We ran ωB97X-D3(BJ) on the transition structure for formation of Rh(CH3)2F4 and Al(CH3)2F via gas-phase ligand exchange of Rh(CH3)F5 with Al(CH3)3 (quartet path, step 2 of 2) and found that its Al–F distance (bond formed in the reaction) is 1.72 Å and its Al–F Mayer BO (bond made in the reaction) is 0.82.